At the ωB97M-V//r2SCAN+rVV10 level, the reaction O-H* + TaCl5 → O-TaCl4* + HCl (first ligand exchange) on hydroxylated alpha-Al₂O₃ (0001) surface with 15.3 bridging OH groups per square nanometre (slab model with a 1.37 nm² lateral cell) (remark: r2SCAN+rVV10 missed its lab check on barriers; a lower path may exist; the path ends above the lowest product, and the step's own rise may be far lower) shows an overall kinetic barrier for reaction and desorption (largest cumulative climb between any state and a later one) of 0.92 eV.
At the transition-state theory on r2SCAN+rVV10 level, one Se atom on free-standing graphene with a trivacancy (remark: not checked against measurements; bonds of the sheet break open; only between two bound sites, not for getting free; assumes that the spin changes freely; rough, by a factor of ten or more; no tunnelling) shows a log10 of the jump frequency in s⁻¹ from the landing site over the through-membrane barrier at 25 °C of -2.8, a lg A for crossing the sheet from the landing state, 25 °C, A in s⁻¹ of 12.7, a log10 of the jump frequency in s⁻¹ from the landing site over the through-membrane barrier at 400 °C of 5.8 and a lg A for crossing the sheet from the landing state, 400 °C, A in s⁻¹ of 12.7.
According to DFT (r2SCAN), Mg on Si's site next to interstitial Li in alpha-quartz SiO2 in P3221 (in its lowest form at each charge) (remark: not checked against measurements) has an algebraically smallest eigenvalue of Pij, the elastic dipole tensor, in the -1 charge state with EF at the valence-band edge (positive if the crystal expands) of 2.4 eV, a second-largest principal value of the elastic dipole tensor Pij at q = -1 with the Fermi level at the valence band edge (positive sign for expansion) of 2.6 eV and a P1 in the -1 charge state for EF = Ev (elastic dipole principal values ordered P1 ≥ P2 ≥ P3, positive for dilatation of the crystal) of 11.1 eV.
At the HSE06 on r2SCAN geometries level, a Ga atom (bonded to 4 O; 3.19 Å from the defect) at an O vacancy holding two H (charge +2; as one H on metal and a hydroxyl; the missing O was bonded to 2 In and 1 Ga; nearest metals Ga at 1.9 Å, In at 2.7 Å, Ga at 3.0 Å, Ga at 3.2 Å and In at 3.4 Å) in amorphous In-Ga mixed oxide with a molar In-to-Ga ratio of 1:2 (remark: such values missed their lab check; a learned potential made the glass) shows a ⁷¹Ga QCC (C_Q) of 13.6 MHz.